tetragonal AcClO (P4/nmm) by SCAN (remark: doubtful: it includes the strain energy of another functional's geometry) -> formation energy -3.56 eV/atom